Computed values

r2SCAN meta-GGA run on a-InZnO (In:Zn = 1:3), O atom (bonded to 3 In and 1 Zn; 3.59 Å from the defect) at an O vacancy holding one H (charge -1; as H on metal; the missing O was bonded to 1 In and 3 Zn; nearest metals Zn at 2.0 Å, Zn at 2.1 Å, Zn at 2.4 Å, In at 2.5 Å and Zn at 3.1 Å) (remark: such values missed their lab check; a learned potential made the glass; it may ionize in a larger cell; metals trap two of the electrons, and in HSE06 such forms are almost never as stable as charge +1; includes a lasting rearrangement of the glass) finished: nuclear quadrupole coupling constant C_Q of ¹⁷O = 2.90 MHz, electric field gradient asymmetry parameter = 0.87
HSE06 on r2SCAN+rVV10 geometries run on anatase TiO₂ supercell of 8 formula units with 1 Ca substituting for Ti and 2 F for O, most stable configuration found, cell and ions fully relaxed, P4̄2m symmetry (remark: not checked against measurements) finished: theoretical Eg = 3.7 eV
r2SCAN on r2SCAN+rVV10 geometries run on CH₃-terminated amorphous SiO₂ (4.1 Si-CH₃ nm⁻²), Si atom (in a molecule with no bond to the surface; bonded to 3 O and C) of intact adsorbed (3-aminopropyl)triethoxysilane, coverage 0.69 × 10¹⁴ cm⁻² (remark: one small patch, and a learned potential made the glass) finished: atoms-in-molecules (AIM) charge on Si in the ground state = 3.09 e, net Bader charge of the core-ionized silicon atom, core-hole charge included = 2.91 e, number of electrons gained by the adsorbate on core-hole formation from Bader analysis, which overestimates the charge transfer = 0.06
CCSD(T)//ωB97X-D3(BJ) run on H⁻ production by DEA to gas-phase RuH₂Cl₂ with RuHCl₂ as the neutral fragment (remark: not checked against measurements) finished: thermodynamic threshold energy at 0 K = 1.73 eV
rev-vdW-DF2//r2SCAN+rVV10 run on bare Cu(111) surface, reaction SiH3(NSi2H6) → SiH2(NSi2H6)* + H*, 0.88 nm² surface unit cell (remark: r2SCAN+rVV10 missed its lab check on barriers) finished: activation barrier from the adsorbed state = 0.05 eV, apparent activation energy relative to the separated reactants = -0.53 eV
DFT (PBEsol) run on wurtzite ZnO with 25% Be on the cation sublattice, (0001) layer biaxially strained by +2%, one Zn₃₆Be₁₂O₄₈ quasirandom cell, no configurational averaging (remark: not checked against measurements) finished: a-axis lattice constant = 3.154 Å, lattice constant c = 4.901 Å
HSE06-D3//r2SCAN+rVV10 run on ZrCp(NMe2)3 adsorbed on Si(111), with one CH3 on each top Si atom, coverage 0.87 per nm², intact (remark: not checked against measurements) finished: energy of adsorption, negative when adsorption is favorable = -0.61 eV
HSE06 on r2SCAN+rVV10 geometries run on 180° ferroelectric domain wall lying in the (213̄0) plane of wurtzite Al₀.₈₃₃B₀.₁₆₇N, IDB* inversion domain boundary, kinks every 2½ unit cells, wall step by motion of these kinks, one realization of random disorder on 216 sites (remark: not checked against measurements; a lower form on the path isn't counted) finished: σDW = 296 mJ/m²
HSE06 on r2SCAN geometries run on InGaZnO₄ (amorphous, low density, 4.75 g/cm³), Zn atom (bonded to 4 O; 3.59 Å from the defect) at an O vacancy holding one H (charge -1; as H on metal; the missing O was bonded to 2 In and 1 Zn; nearest metals In at 2.1 Å, In at 2.1 Å, Zn at 2.2 Å, Zn at 2.7 Å and Zn at 3.6 Å) (remark: such values missed their lab check; a learned potential made the glass; metals trap two of the electrons, and in HSE06 such forms are almost never as stable as charge +1) finished: electric quadrupole interaction constant C_Q(⁶⁷Zn) = 11.8 MHz
r2SCAN+rVV10 run on bare Ge(100), with buckled dimers (p(2×2)), reaction SiMe3(NMe2) → SiMe3* + NMe2* (dissociative adsorption), surface cell area 1.28 nm² finished: Si-Ge internuclear distance across the new bond in the optimized product structure = 2.39 Å, N-Ge internuclear distance across the new bond in the optimized product structure = 1.87 Å
r2SCAN with HSE06 band edges run on zinc blende ZnSe, point defect Mg_Zn, Δμi = 0 for all elements, relative to the elemental phases (remark: not checked against measurements) finished: E_form (EF at midgap) = -1.12 eV, q minimizing the formation energy E_f(q) at EF = Eg/2 above the VBM = 0.00 e
r2SCAN meta-GGA run on c-boron nitride, point defect C_B, net charge -1 e (remark: such values missed their lab check, which had only other elements) finished: ΔEB(B 1s) w.r.t. perfect bulk (initial-state approx., 1 atom, 4.1 Å from defect center) = -0.89 eV, ΔEB(B 1s) w.r.t. perfect bulk (initial-state approx., 1 atom, 4.5 Å from defect center) = -0.91 eV
r2SCAN+rVV10 run on wurtzite AlN with 41.7% Lu on the cation sublattice, zero pressure, single Al₂₈Lu₂₀N₄₈ SQS realization, lowest switching path found with all atoms free to move independently, 48 f.u. (remark: not checked against measurements) finished: polarization switching barrier = 52.0 meV per formula unit
optB88-vdW//rev-vdW-DF2 run on the reaction CH2C(CH)CH2O* → CH2C(C)CH2O* + H* on Ru(10-15) (remark: not checked against measurements) finished: surface reaction energy ΔE, each adsorbate in its own cell = -0.73 eV
scalar-relativistic r2SCAN run on an isolated pair of neutral Zr and Hg atoms, lowest electronic state found, the interaction energy over the bare nuclei's repulsion (remark: not checked against measurements) finished: interatomic screening function at 0.8 Å separation = 0.0123, interatomic screening function at 0.9 Å separation = 0.00841, interatomic screening function at 1 Å separation = 0.00583
r2SCAN ΔSCF on r2SCAN+rVV10 geometries run on pristine W(110), surface W atom (bonded to 10 W, and to Cl of the adsorbate; level with the adsorbate-free surface's top heavy atom; one of 9 alike) beside the adsorbed product of the step MoCl5 → MoCl4* + Cl*, coverage 0.88 × 10¹⁴ cm⁻² (remark: its lab check passed, but had no case like this; the product may have lower forms) finished: W 4f7/2 core-level binding energy relative to EF (calibrated against one experimental peak) = 31.20 eV, XPS chemical shift of W 4f7/2 from the substrate component = -0.19 eV, initial-state W 4f7/2 chemical shift referenced to the substrate signal = 0.02 eV, W 4f7/2 final-state shift vs. the substrate line = -0.21 eV
r2SCAN+rVV10 run on unsupported (112) nanosheet comprising 12 cationic layers of t-ZrO₂ (P42/nmc), pristine surface, indexed using lattice parameters 3.6, 3.6 and 5.2 Å (remark: not checked against measurements) finished: surface formation energy (mean of both faces) = 1.9 J m⁻², energy with respect to the bulk monoclinic (P21/c) phase = 427.9 meV per cation, E_rel of the parent crystal (reference: bulk monoclinic P21/c) = 60.9 meV per cation, absolute difference in E_vac between the top and bottom surfaces = 0.00 eV
scalar-relativistic MP2 run on He + Ta system (two neutral atoms in free space), lowest unrestricted SCF solution located (remark: unlike r2SCAN's) finished: net unpaired electron count at an internuclear distance of 0.4 Å = 3, net unpaired electron count at an internuclear distance of 0.7 Å = 1, net unpaired electron count at an internuclear distance of 0.8 Å = 1, net unpaired electron count at an internuclear distance of 1.6 Å = 3, net unpaired electron count at an internuclear distance of 1.8 Å = 3
optB88-vdW//rev-vdW-DF2 run on elementary step CH₃Br* → CH₃* + Br* on the Al-terminated (110) surface of γ-TiAl (remark: not checked against measurements) finished: surface reaction energy ΔE, each adsorbate in its own cell = -1.30 eV
harmonic transition-state theory on RPBE//rev-vdW-DF2 run on reaction Mo(N(CH3)2)4* → Mo(CH3NCH2)(N(CH3)2)3* + H* on Si-terminated tetragonal MoSi2(112) finished: 300 °C reverse rate constant per site at unit coverages, log10(k/s⁻¹) = -1.4, log10 of the reactive sticking coefficient at 300 °C = -19.5
DFT-LDA run on tetragonal (P42/nmc) ZrO2 with Ge on 6.25% of the cation sites, clamped to the polar phase's (111) plane at +3% biaxial strain, in its own lowest orientation, one quasi-random Zr30Ge2O64 cell (remark: not checked against measurements; the tetragonal cell is distorted, and is tetragonal only on average) finished: tr(ε∞)/3 = 5.41
PW6B95-D3(BJ)//ωB97X-D3(BJ) run on reactant complex of the gas-phase protolysis Rh(C2H4)2Cp + HCl → Rh(C2H4)2Cl + CpH, spin-zero state (remark: not checked against measurements) finished: enthalpy minus the summed enthalpies of the isolated reactants, all at 298 K = -28.3 kJ/mol
DFT-LDA run on Ca-Si co-doped wurtzite GaN with 16.7% Ca and 16.7% Si on the cation sites, (0001) layer biaxially strained by -2%, one Ga₃₂Ca₈Si₈N₄₈ quasirandom cell, no configurational averaging (remark: the same calculation in HSE06 missed its lab check) finished: theoretical Eg (counting any defect levels) = 1.7 eV
transition-state theory on optB88-vdW//r2SCAN+rVV10 run on bare Mo(110) surface, reaction [C6H17N2Si]* + Mo(NMe2)4 → NMe2* + [C6H17N2Si]Mo(NMe2)3* (Mo(NMe2)4 = tetrakis(dimethylamido)molybdenum) at a full inhibitor layer of bis(dimethylamino)dimethylsilane (bound by SiMe2(NMe2)2 → SiC6H17N2* + ½ H2; 2.0 per nm²), in-plane cell area 1.54 nm², pressure of the gas 10 Pa (remark: not checked against measurements; a structure isn't fully relaxed; from a constrained structure, not a true saddle; its electronic state is in doubt; with estimated vibrations) finished: log10[k(250 °C)/s⁻¹] for the adsorbed precursor state reacting = -25.4